Computed values

NiS2 (Pnnm) was studied in r2SCAN, where its magnetic moment equals 0.00 Bohr magnetons per atom.

Within r2SCAN, rhombohedral TiNbCN (R3m, #160) is found to have a bulk modulus K of 293 GPa.